DFT results

KCuRuF₆ in C2 was studied in DFT-r2SCAN, where its site moments (Cu) equals 0.64 μB and its site moments (Ru) equals 0.74 μB.